We ran r2SCAN meta-GGA on Ni2In-type Co2Ge and found that its flat-surface solar absorptance is 44 %, its light transmittance τv of a layer of thickness 10 nm under daylight illumination is 27.4 %, its −ε′/ε″ (555 nm) is 0.00 and its reflectance (555 nm) is 50 %.
When BaCuBi in #194 (wavelength: 555, thickness: 200) is calculated with DFT (PBEsol), the flat-surface solar absorptance is 53 %, the light transmittance τv of a layer of thickness 200 nm under daylight illumination is 0.00 %, the hyperbolic window width ΔE is 0.00 eV and the reflectivity difference ΔR between polarisations at λ = 555 nm is 10 points.
When YZr2Sn in #225 is calculated with r2SCAN meta-GGA, the flat-surface solar absorptance is 43 %, the light transmittance τv of a layer of thickness 10 nm under daylight illumination is 30 %, the −ε′/ε″ (633 nm) is 0.21, the reflectance (633 nm) is 55 % and the redness minus yellowness (a* − b*) is -6.9.
We ran r2SCAN meta-GGA on Mn6RhPt in #123 and found that its flat-surface solar absorptance is 42 %, its light transmittance τv of a layer of thickness 10 nm under daylight illumination is 16 %, its −ε′/ε″ (633 nm) is 0.04, its reflectance (633 nm) is 61 %, its imaginary part of the interband dielectric function averaged over 800–2500 nm is 25.4 and its average 700–1350 nm optical absorption per particle volume for a small spherical nanoparticle in water is 2.9 μm² per μm³.
When CoB in #62 (wavelength: 633, thickness: 10) is calculated with DFT (PBEsol), the flat-surface solar absorptance is 40 %, the light transmittance τv of a layer of thickness 10 nm under daylight illumination is 22 %, the hyperbolic window width ΔE is 0.00 eV, the reflectivity difference ΔR between polarisations at λ = 633 nm is 14 points, the average 400–700 nm optical absorption per particle volume for a small spherical nanoparticle in water is 17.3 μm² per μm³ and the average 700–1350 nm optical absorption per particle volume for a small spherical nanoparticle in water is 2.85 μm² per μm³.
When TiPtZn2 in #225 is calculated with r2SCAN meta-GGA, the flat-surface solar absorptance is 50 %, the light transmittance τv of a layer of thickness 10 nm under daylight illumination is 26 %, the −ε′/ε″ (300 nm) is 0.00 and the reflectance (300 nm) is 47 %.
When CaAuP in #194 (wavelength: 827, thickness: 10) is calculated with r2SCAN meta-GGA, the flat-surface solar absorptance is 59 %, the light transmittance τv of a layer of thickness 10 nm under daylight illumination is 24 %, the hyperbolic window width ΔE is 0.00 eV and the reflectivity difference ΔR between polarisations at λ = 827 nm is 1 points.
When TaFeAs in #62 is calculated with r2SCAN meta-GGA, the flat-surface solar absorptance is 44 %, the light transmittance τv of a layer of thickness 200 nm under daylight illumination is 0.00 %, the −ε′/ε″ (555 nm) is 0.00 and the reflectance (555 nm) is 52 %.
When Co2ZnSi in #225 is calculated with r2SCAN meta-GGA, the flat-surface solar absorptance is 47 %, the light transmittance τv of a layer of thickness 200 nm under daylight illumination is 0.00 %, the −ε′/ε″ (555 nm) is 0.00 and the reflectance (555 nm) is 49 %.
We ran r2SCAN meta-GGA on CoPbGe in #216 and found that its flat-surface solar absorptance is 39 %, its light transmittance τv of a layer of thickness 200 nm under daylight illumination is 0.00 %, its −ε′/ε″ (555 nm) is 0.09 and its reflectance (555 nm) is 56 %.
When Co4Ga3Ge in #229 is calculated with r2SCAN meta-GGA, the flat-surface solar absorptance is 49 %, the light transmittance τv of a layer of thickness 200 nm under daylight illumination is 0.00 %, the −ε′/ε″ (555 nm) is 0.00 and the reflectance (555 nm) is 49 %.
We ran r2SCAN meta-GGA on NbRuB in #51 and found that its flat-surface solar absorptance is 43 %, its light transmittance τv of a layer of thickness 200 nm under daylight illumination is 0.00 %, its −ε′/ε″ (555 nm) is 0.00, its reflectance (555 nm) is 57 % and its reflectivity difference ΔR between polarisations at λ = 555 nm is 2 points.
When HfMn3 in #156 is calculated with r2SCAN meta-GGA, the flat-surface solar absorptance is 44 %, the light transmittance τv of a layer of thickness 10 nm under daylight illumination is 22 %, the −ε′/ε″ (300 nm) is 0.165 and the reflectance (300 nm) is 48 %.
When Ga2BiSb in I-42d (wavelength: 633, thickness: 10) is calculated with DFT (PBEsol), the flat-surface solar absorptance is 52 %, the light transmittance τv of a layer of thickness 10 nm under daylight illumination is 32 %, the hyperbolic window width ΔE is 0.00 eV, the reflectivity difference ΔR between polarisations at λ = 633 nm is 2 points and the redness minus yellowness (a* − b*) is 9.0.